Calculated properties

Formula, Space group, Method, Formation energy [eV/atom]
Mg2NbN3, "C2/c, no. 15", HSE06, -1.10